| Compound | Space group | System | Theory | Remark | Result |
|---|---|---|---|---|---|
| wurtzite (B4) ZnO with a bare (10-10) surface | - | Cl atom (bonded to 2 Zn of the surface) of reacted HCl (split into Cl (on Zn) and H (on O)), surface coverage 0.75 nm⁻² | PBEsol ΔSCF on r2SCAN+rVV10 geometries | not checked against measurements; other products may be lower | Cl 2p3/2 binding energy shift relative to Cl bonded to H in gas-phase HCl -3.60 eV |
| SiH3SiH2SiH2 on Si/Ti-terminated Ti5Si3(0001) | - | - | RPBE//rev-vdW-DF2 | the same calculation in rev-vdW-DF2 missed its lab check; the program warned about an electronic state; an adsorbate has partly split; some starts fell apart, so it may be short-lived | formation energy with SiH4(g) and H2(g) as reference states -1.61 eV |
| 3C-SiC | - | substitutional Au impurity at the Si site, 3C polytype, charge +2, spin 1/2, about C3v symmetry, nucleus: Si with 4 C at 1.88 to 1.89 Å, 3.43 Å from the atom with the most spin, mean of 3 alike | r2SCAN on HSE06 geometries | the isotropic part lacks core polarization | A_iso(²⁹Si) 2.88 MHz; anisotropic ²⁹Si hyperfine constant b (A∥ = a + 2b) -0.25 MHz |
| CdTe | F-43m | in shear on (001) along [100], other stresses relaxed | r²SCAN | - | stored elastic energy under 21% shear deformation 98.2 meV atom⁻¹; stored elastic energy under 24.5% shear deformation 137.9 meV atom⁻¹; stored elastic energy under 25.8% shear deformation 155.6 meV atom⁻¹; stored elastic energy under 26.5% shear deformation 171.8 meV atom⁻¹; stored elastic energy under 26.9% shear deformation 179.8 meV atom⁻¹; stored elastic energy under 27.4% shear deformation 197.4 meV atom⁻¹ |
| hydroxylated monoclinic HfO2(-111) surface (2.3 terminal OH/nm², 2.3 bridging OH/nm²) | - | surface Hf atom (bonded to 6 O, and to Cl of the adsorbate; 1.5 Å below the adsorbate-free surface's top heavy atom; one of 2 alike) beside reacted WCl6 (split into Cl5W (on Hf and O) and Cl (on Hf)), surface coverage 0.76 nm⁻² | r2SCAN ΔSCF on r2SCAN+rVV10 geometries | its lab check passed, but had no case like this; other products may be lower; less sure for a transition metal in a compound | Hf 4f7/2 core-level shift with respect to the substrate line 0.07 eV; initial-state contribution to the Hf 4f7/2 core-level shift relative to the substrate peak 0.02 eV; ΔBE_final(Hf 4f7/2) vs. substrate peak 0.05 eV |
| titanium silicide (TiSi2) | Cmcm, no. 63 | brittle cleavage parallel to the (110) crystallographic plane, C49, lattice axes ordered a < c < b, fracture plane in a 0.70 Å gap between atomic planes, Ti in the outer layer of each face | r²SCAN | r2SCAN probably overstates the clean faces' magnetism | decohesion energy without relaxation at a separation of 0.15 Å beyond the equilibrium interplanar spacing 0.123 J m⁻²; decohesion energy without relaxation at a separation of 0.3 Å beyond the equilibrium interplanar spacing 0.424 J m⁻²; decohesion energy without relaxation at a separation of 0.45 Å beyond the equilibrium interplanar spacing 0.822 J m⁻²; decohesion energy without relaxation at a separation of 0.56 Å beyond the equilibrium interplanar spacing 1.138 J m⁻²; decohesion energy without relaxation at a separation of 0.6 Å beyond the equilibrium interplanar spacing 1.254 J m⁻²; decohesion energy without relaxation at a separation of 0.8 Å beyond the equilibrium interplanar spacing 1.813 J m⁻² |
| V_O+2H defect near the interface of Al2O3 on GaAs(001) with an Ga-terminated surface | - | 0.1 Å into the amorphous Al2O3 from interface 1, the upper cation-terminated (001) face of GaAs against Al2O3 | HISS | one site in one model; one charge is only metastable; includes a wider rearrangement of the stack; the same calculation in HSE06 missed its lab check | +2/+1 CTL relative to the GaAs VBM 1.91 eV |
| the reaction CCCHCHCHCC* → CCHCHCHCC* + C* on Rh(100) | - | - | harmonic transition-state theory on r2SCAN+rVV10//rev-vdW-DF2 | the same calculation in rev-vdW-DF2 missed its lab check on barriers; the barrier may be far too high, as the path may not begin at the reactant's lowest pose | lg(k_fwd/s⁻¹) at 200 °C -3.0; lg(k_fwd/s⁻¹) at 300 °C 0.0; lg(k_fwd/s⁻¹) at 400 °C 2.1; log10 of the reverse rate constant in s⁻¹ at 300 °C, per site at unit coverages -6.0 |
| beta-Si3N4 (0001) surface, 6.0 NH2/nm² + 6.0 NH/nm² | - | reaction N-Si(SiCl3)Cl2* + N2H4 → N-Si(SiCl3)Cl(NHNH2)* + HCl (co-reactant's ligand exchange; following N-H* + Si2Cl6 → N-Si(SiCl3)Cl2* + HCl; the grafted Si is bonded to one NH of the surface; SiCl3 = trichlorosilyl), surface supercell of 1.50 nm² | transition-state theory on ωB97M-V//r2SCAN+rVV10 with a CCSD(T) cluster correction | r2SCAN+rVV10 missed its lab check on barriers; a higher saddle may lie on the way; the products lie above the transition state | lg(r/s⁻¹) per free surface site, gas → TS, 1 Torr, 100 °C -1.0; lg(r/s⁻¹) per free surface site, gas → TS, 1 Torr, 200 °C -0.4; lg(r/s⁻¹) per free surface site, gas → TS, 1 Torr, 300 °C 0.0; lg(r/s⁻¹) per free surface site, gas → TS, 1 Torr, 400 °C 0.3; log₁₀ of the first-order rate constant for reaction from the adsorbed state, in s⁻¹, at 100 °C 2.9; log₁₀ of the first-order rate constant for reaction from the adsorbed state, in s⁻¹, at 200 °C 5.3 |
| Si(100)-(2×1) with two Cl atoms per dimer, one at each end | - | Cl atom (in Cl2Si; bonded to Si; one of 2 alike) of reacted SiCl2 (turned into Cl3Si (with Cl from the slab, on Si)), surface coverage 0.85 nm⁻² | PBEsol ΔSCF on r2SCAN+rVV10 geometries | its lab check passed, but had no case like this; other products may be lower | BE(Cl 2p3/2) relative to E_vac of the surface prior to adsorption (single-line experimental calibration) 204.98 eV |
| amorphous indium-zinc oxide (1:1 In:Zn) | - | In atom (bonded to 5 O; 3.86 Å from the defect) at an O vacancy (charge 0; the missing O was bonded to 3 In; nearest metals In at 2.0 Å, In at 2.3 Å, In at 2.6 Å, Zn at 3.2 Å and Zn at 3.3 Å) | HSE06 on r2SCAN geometries | such values missed their lab check, which had only other elements; a learned potential made the glass; it may ionize in a larger cell | indium-115 quadrupolar coupling C_Q -303 MHz |
| fcc Al Σ5(210)[001] STGB (Bi on a host site at the boundary) | - | 0.18 nm² of GB area per Bi atom, stretched perpendicular to the GB plane at 0 K, in-plane lattice parameters fixed, bicrystal of 32 sites, 4.0 Å minimum width, GBs 15 Å apart, strain measured from the undoped bicrystal length, tension taken as positive | r²SCAN | not fully relaxed | normal traction at 18% strain 2.9 GPa; normal traction at 24% strain 2.6 GPa |